{"compound": "(0001) face of α-quartz (SiO2) carrying 9.7 geminal silanol groups per square nanometre", "system": "ordered monolayer of the aminosilane C15H35NOSi (O-H* + R-SiMe2(NMe2) → O-SiMe2R* + HNMe2, R = 11-hydroxyundecyl), 1.95 molecules per square nanometre, with 2 in the computational cell", "method": "rev-vdW-DF2", "remark": "this kind of calculation missed its lab check; such changes were mostly too negative", "work function change upon coating (vacuum level shift, no band bending) [eV]": -0.69}
{"compound": "bare α-Al2O3(0001)", "system": "ordered monolayer of the phosphonic acid C8H19O3P (R-PO(OH)2 → RPO3H* + H*, R = octyl, H* on a surface anion), 5.11 molecules per nm², 1 per cell", "method": "rev-vdW-DF2", "remark": "this kind of calculation missed its lab check; such changes were mostly too negative; protons moved, so the layer isn't quite the equation's product; includes a rearrangement of the surface", "work function change upon coating (vacuum level shift, no band bending) [eV]": -0.22}
{"compound": "clean ruthenium (0001) surface", "system": "ordered monolayer of the thiol C11H25NS (R-SH → RS* + ½ H2, R = 11-aminoundecyl), 4.54 molecules per square nanometre, with 2 in the computational cell", "method": "r2SCAN+rVV10 on rev-vdW-DF2 geometries", "remark": "this kind of calculation missed its lab check; such changes were mostly too negative", "change in work function after coating (Δφ) [eV]": -2.13}
{"compound": "clean molybdenum (110) surface", "system": "ordered monolayer of the phosphonic acid C12H11O3P (R-PO(OH)2 → RPO3H* + ½ H2, R = biphenyl-4-yl), 4.77 molecules per square nanometre, with 2 in the computational cell", "method": "rev-vdW-DF2", "remark": "this kind of calculation missed its lab check; such changes were mostly too negative", "change in work function after coating (Δφ) [eV]": -2.39}